Computed values

hydroxylated α-cristobalite SiO2(101) with 4.9 single silanols per nm², reaction O-GaEt2* + O3 → O-GaEt(CH2CH2-OOOH)* (oxidant's insertion; following O-H* + GaEt3 → O-GaEt2* + C2H6; the grafted Ga is bonded to one O and one OH of the surface), A = 1.63 nm² per surface cell; ωB97M-V//r2SCAN+rVV10 (remark: not checked against measurements; an electron probably moves on adsorption; the surface has already gained unpaired spins); adsorption energy of the reactant before it reacts (negative values mean binding): -0.74 eV